DFT results

Calculations on rhombohedral BeZn$_{4}$S$_{3}$Te$_{2}$ (No. 160) with hybrid DFT (HSE06) yield a V/N of 22.3 Å^3/atom. With BLYP, we obtain for tetragonal TiPd$_{2}$Sb (No. 123) a calculated bandgap of 0.00 eV. With DFT-PBEsol, we obtain for ScPd2In2 (P-3m1) a lowest optical-branch frequency at the BZ center (negative for an imaginary mode) of 98.82 cm^-1, a basal-plane resistivity due to electron-phonon scattering at 300 K of 13.47 μΩ·cm, a phonon contribution to the c-axis resistivity at 300 K of 6.473 μΩ·cm, an electron-phonon interaction constant lambda of 0.187 and an electron MFP at 300 K of 17.37 nm. Calculations on hexagonal ordered Si$_{0.5}$Ge$_{0.5}$ (No. 187) with WC yield a V/N of 21.3 Å^3/atom.